Simulation summary

When the reaction SiCl4(g) → SiCl3* + Cl* (dissociative adsorption) at the two atoms of one dimer (bare Ge and bare Ge) on 2×1-reconstructed Ge(001), otherwise Cl-terminated (A = 2.56 nm² per surface cell) is calculated with transition-state theory on rev-vdW-DF2//r2SCAN+rVV10 (remark: r2SCAN+rVV10 missed its lab check on barriers), the log rate (base 10, s⁻¹ per free site) with the gas at 1 Torr as the initial state, at 300 °C is -2.7, the log rate (base 10, s⁻¹ per free site) with the gas at 1 Torr as the initial state, at 400 °C is -2.1, the log rate (base 10, s⁻¹ per free site) with the gas at 1 Torr as the initial state, at 500 °C is -1.6, the log10(k/s⁻¹) from the adsorbed state at 300 °C is 3.8, the log10(k/s⁻¹) from the adsorbed state at 400 °C is 5.0 and the log10(k/s⁻¹) from the adsorbed state at 500 °C is 5.9.

We ran transition-state theory on HSE06-D3(BJ)//r2SCAN+rVV10 with a CCSD(T) cluster correction on the reaction O-ZnMe* + NH3 → O-Zn(NH2)* + CH4 (co-reactant's ligand exchange; following O-H* + ZnMe2 → O-ZnMe* + CH4; the grafted Zn is bonded to one O of the surface) on (101) surface of α-cristobalite SiO₂ with 4.9 Q³ silanols per nm² (in-plane supercell area of 1.63 nm²) (remark: r2SCAN+rVV10 missed its lab check on barriers) and found that its lg(r/s⁻¹) per vacant site for reaction from the gas phase at 200 °C and 1 Torr is 0.1, its lg(r/s⁻¹) per vacant site for reaction from the gas phase at 300 °C and 1 Torr is 0.4, its lg(r/s⁻¹) per vacant site for reaction from the gas phase at 400 °C and 1 Torr is 0.6, its log10(k/s⁻¹) from the adsorbed state at 100 °C is -1.8, its log10(k/s⁻¹) from the adsorbed state at 200 °C is 1.1 and its log10(k/s⁻¹) from the adsorbed state at 300 °C is 3.0.

We ran transition-state theory on rev-vdW-DF2//r2SCAN+rVV10 on the reaction CH3Cl(g) → CH3* + Cl* (dissociative adsorption) at the two atoms of one dimer (bare Si and bare Si) on otherwise H-covered 2×1 surface of 3C-SiC(001) (A = 1.52 nm² per surface cell) (remark: r2SCAN+rVV10 missed its lab check on barriers) and found that its log rate (base 10, s⁻¹ per free site) with the gas at 1 Torr as the initial state, at 1100 °C is 3.9, its log rate (base 10, s⁻¹ per free site) with the gas at 1 Torr as the initial state, at 1350 °C is 3.9, its log rate (base 10, s⁻¹ per free site) with the gas at 1 Torr as the initial state, at 1600 °C is 4.0, its log10(k/s⁻¹) from the adsorbed state at 1100 °C is 12.1, its log10(k/s⁻¹) from the adsorbed state at 1350 °C is 12.4 and its log10(k/s⁻¹) from the adsorbed state at 1600 °C is 12.6.

When the etch step (*Ge)(*Si)Ge(OH)2 + H2O(g) → (*Ge)Ge(OH)3 + *SiH (H2O breaking the Ge-Si back bond; once the site has reacted with 1 H2O) on H-terminated Si₀.₅Ge₀.₅(100)-(2×1) with one H per dimer atom (at the Ge that loses its 2.40 Å bond, starting from O at 1.79 and 1.80 Å, Si at 2.40 Å and Ge at 2.44 Å, 1.22 nm² surface cell) is calculated with transition-state theory on HSE06-D3(BJ)//r2SCAN+rVV10 (remark: r2SCAN+rVV10 missed its lab check on barriers; one random arrangement of the alloy), the log10 of the rate of passage through the TS in s⁻¹ per free site from the gas-phase reactant at 1 Torr and 25 °C is -19.9, the log10 of the rate of passage through the TS in s⁻¹ per free site from the gas-phase reactant at 1 Torr and 250 °C is -10.5, the log10 of the rate of passage through the TS in s⁻¹ per free site from the gas-phase reactant at 1 Torr and 600 °C is -5.5, the log10(k/s⁻¹) for barrier crossing from the adsorbed state at 25 °C is -16.3, the log10(k/s⁻¹) for barrier crossing from the adsorbed state at 250 °C is -4.1 and the log10(k/s⁻¹) for barrier crossing from the adsorbed state at 600 °C is 2.4.

When the etch step CF3I(g) → CF3 (on 1 Al and 1 O) + I (on 2 Al) (CF3I breaking its C-I bond) on clean α-Al₂O₃(11̄02) surface (simulation cell of 1.22 nm²) is calculated with transition-state theory on rev-vdW-DF2//r2SCAN+rVV10 (remark: not checked against measurements), the log10 of the rate of passage through the TS in s⁻¹ per free site from the gas-phase reactant at 1 Torr and 25 °C is -16.3, the log10 of the rate of passage through the TS in s⁻¹ per free site from the gas-phase reactant at 1 Torr and 250 °C is -8.9, the log10 of the rate of passage through the TS in s⁻¹ per free site from the gas-phase reactant at 1 Torr and 600 °C is -4.7, the log10(k/s⁻¹) for barrier crossing from the adsorbed state at 25 °C is -14.2, the log10(k/s⁻¹) for barrier crossing from the adsorbed state at 250 °C is -2.7 and the log10(k/s⁻¹) for barrier crossing from the adsorbed state at 600 °C is 3.5.

We ran transition-state theory on HSE06-D3(BJ)//r2SCAN+rVV10 with a CCSD(T) cluster correction on the reaction N-SiH(NH2)(NMe2)* + NH3 → N-SiH(NH2)2* + HNMe2 (co-reactant's ligand exchange; following N-H* + SiH(NMe2)3 → N-SiH(NMe2)2* + HNMe2 and then N-SiH(NMe2)2* + NH3 → N-SiH(NH2)(NMe2)* + HNMe2; the grafted Si is bonded to one NH of the surface) on β-Si₃N₄(0001) surface with 6.0 NH₂/nm² and 6.0 NH/nm² (in-plane supercell area of 1.50 nm²) (remark: r2SCAN+rVV10 missed its lab check on barriers) and found that its lg(r/s⁻¹) per vacant site for reaction from the gas phase at 100 °C and 1 Torr is -14.4, its lg(r/s⁻¹) per vacant site for reaction from the gas phase at 200 °C and 1 Torr is -11.0, its lg(r/s⁻¹) per vacant site for reaction from the gas phase at 300 °C and 1 Torr is -8.8, its lg(r/s⁻¹) per vacant site for reaction from the gas phase at 400 °C and 1 Torr is -7.2, its log10(k/s⁻¹) from the adsorbed state at 100 °C is -8.8 and its log10(k/s⁻¹) from the adsorbed state at 200 °C is -4.6.

We ran transition-state theory on RPBE//r2SCAN+rVV10 on the reaction Bi(CH3)3(g) → Bi(CH3)2* + CH3* (dissociative adsorption; Bi(CH3)2 goes to the P atom and CH3 to the In atom) at two bonded surface atoms (bare In and bare P) on clean InP(110) surface (in-plane supercell area of 1.47 nm²) (remark: r2SCAN+rVV10 missed its lab check on barriers) and found that its lg(r/s⁻¹) per vacant site for reaction from the gas phase at 400 °C and 1 Torr is -9.1, its lg(r/s⁻¹) per vacant site for reaction from the gas phase at 550 °C and 1 Torr is -7.2 and its lg(r/s⁻¹) per vacant site for reaction from the gas phase at 700 °C and 1 Torr is -5.9.

We ran transition-state theory on r2SCAN+rVV10 on the reaction Zn(C2H5)2(g) + H* → ZnC2H5* + C2H6(g) (exchange with a surface group; the molecule's C atom bonds to the surface group's H atom, and the rest of the molecule stays on the surface) at a surface N adatom on N-adatom 2×2 surface of InN(0001), covered with H (A = 1.30 nm² per surface cell) (remark: not checked against measurements; a barrierless path may exist; a higher saddle may lie on the way) and found that its log rate (base 10, s⁻¹ per free site) with the gas at 1 Torr as the initial state, at 400 °C is 1.0, its log rate (base 10, s⁻¹ per free site) with the gas at 1 Torr as the initial state, at 550 °C is 0.9, its log rate (base 10, s⁻¹ per free site) with the gas at 1 Torr as the initial state, at 700 °C is 0.9, its log₁₀ of the first-order rate constant for crossing the barrier from an intermediate, in s⁻¹, at 400 °C is 1.2, its log₁₀ of the first-order rate constant for crossing the barrier from an intermediate, in s⁻¹, at 550 °C is 3.4 and its log₁₀ of the first-order rate constant for crossing the barrier from an intermediate, in s⁻¹, at 700 °C is 4.9.